Crystal; Space group; Method; Computed energy gap [eV]; measured
HgTe; C2/c; HSE06; 1.30; HgTe (F-43m): band gap = 0.0 eV (300 K)